First-principles data

A random solid solution of ZnSnxSi1−xP2 (x = 0.125) (I-42d, no. 122) was studied in HSE06 hybrid DFT, where its calculated band gap bowing parameter equals 0.35 eV.

Within HSE06 hybrid DFT, a random solid solution of CuGaxB1−xSe2 (x = 0.375) (I-42d, no. 122) is found to have a calculated band gap bowing parameter of 1.08 eV.

A random solid solution of CuInxB1−xSe2 (x = 0.625) (I-42d, no. 122) was studied in HSE06 hybrid DFT, where its calculated band gap bowing parameter equals 1.83 eV.

A random solid solution of SrZrxHf1−xO3 (x = 0.25) (Pnma, no. 62) was studied in HSE06 hybrid DFT, where its calculated band gap bowing parameter equals 0.32 eV.